r2SCAN predicts that wurtzite-structure GaN with 25% of its cation sites occupied by Lu (stress-free, one quasi-random Ga36Lu12N48 cell) (remark: not checked against measurements) has a unit-cell dimension a of 3.319 Å and a c lattice parameter of 5.258 Å.
RPBE//rev-vdW-DF2 gives the loss of one H atom from adsorbed CH3CH(CH3)NC(CH3)N to the Al/Ni-terminated NiAl(110) surface, leaving CH3C(CH3)NC(CH3)N* and H* (remark: not checked against measurements) a reaction energy at infinite separation of the adsorbed species of 0.81 eV.